Computed values

- Ba2Sm2Fe4O11 in Cmmm, no. 65: r2SCAN+U and HSE06 highest LO frequency of the IR-active modes 762 cm^-1
- ZnBeSe2 in Cm, at 300 K: r2SCAN median phonon MFP for thermal transport 150 nm, median v_g (heat carriers) 2.5 km/s, median relaxation time of heat-carrying phonons 51 ps
- ScIrGe in Pnma, no. 62, holes: HSE06 + SOC Seebeck coefficient S at T = 900 K and doping concentration 1e+18 cm⁻³ 16 uV/K, Seebeck coefficient S at T = 900 K and doping concentration 1e+19 cm⁻³ 18 uV/K, Seebeck coefficient S at T = 900 K and doping concentration 1e+20 cm⁻³ 32 uV/K, Seebeck coefficient S at T = 900 K and doping concentration 1e+21 cm⁻³ 75 uV/K
- SrSi(PO4)2 in C2/m, no. 12: r2SCAN electronic dielectric constant 2.70, ε_ion 6.50, index of refraction (n) 1.64, birefringence δ 0.018, R (below E_g) 0.059, electronic contribution to the polarizability 12.1 Å³ per formula unit
- AgCuGeSe3 in Cc: r2SCAN root mean square displacement (RMSD) of Ge along the crystallographic a axis at 298 K 0.108 angstrom, Ge rms displacement from equilibrium along b, ⟨u_b²⟩^(1/2), at 298 K 0.107 angstrom, square root of the c-axis mean-square displacement (MSD) of Ge at 298 K 0.109 angstrom, root mean square displacement (RMSD) of Se along the crystallographic a axis at 298 K 0.122 angstrom, Se rms displacement from equilibrium along b, ⟨u_b²⟩^(1/2), at 298 K 0.117 angstrom, square root of the c-axis mean-square displacement (MSD) of Se at 298 K 0.126 angstrom
- MgCdSi2As4 in I-4, no. 82, electrons: HSE06 + SOC max. power factor/τ (T = 300 K) 12 ×10¹⁰ W/(m K² s), max. power factor/τ (T = 600 K) 41 ×10¹⁰ W/(m K² s), max. power factor/τ (T = 900 K) 78 ×10¹⁰ W/(m K² s)
- alpha-TeO2, Te 3d core level, reference: NiTe2, in space group 164: r2SCAN E_B measured from E_VBM 574.86 eV, BE shift 2.24 eV, core-level shift excluding final-state screening 0.32 eV, final-state part of the XPS binding energy shift 1.91 eV
- SrCaSb in I4/mmm, holes: r2SCAN + SOC (remark: The undoped crystal's own electrons and holes change the coefficient by 10 μV/K or more up to 10¹⁸ per cm³ at 300 K, up to 10²⁰ at 600 K and up to 10²¹ at 900 K, and the second set's often at heavier doping and lower temperature too. Those values, of which some even have their sign reversed, hang on the gap, and on giving electrons and holes the same relaxation time. r2SCAN usually makes a gap too narrow. HSE06 gives these bands a gap of 0.59 eV) Seebeck coefficient S at T = 300 K and doping concentration 1e+18 cm⁻³ 461 uV/K, Seebeck coefficient S at T = 300 K and doping concentration 1e+19 cm⁻³ 472 uV/K, Seebeck coefficient S at T = 300 K and doping concentration 1e+20 cm⁻³ 276 uV/K, Seebeck coefficient S at T = 300 K and doping concentration 1e+21 cm⁻³ 78 uV/K
- IrSbS4 in C2/m, no. 12: r2SCAN+rVV10 E_above_hull 0.0 meV/atom, cohesion energy 4.22 eV/atom, mass per unit volume 5.87 g/cm³, formation energy per atom including spin-orbit coupling -0.431 eV/atom
- Bi2MgHfO6 in P21/c, O 1s core level: HSE06 E_B measured from E_VBM 526.91 eV
- SrSc2F8 in C2/m: r2SCAN average self-force constant of Sr 97 N/m, average self-force constant of Sc 260 N/m, average self-force constant of F 120 N/m
- infinite-layer CaCuO2, evaluated at temperature T = 300 K: r2SCAN lattice thermal conductivity along the a axis within a single 100 nm grain 9.1 W/m-K, b-axis κ_ph within one 100 nm crystallite 9.1 W/m-K, intragrain lattice thermal conductivity along c for a grain size of 100 nm 7.0 W/m-K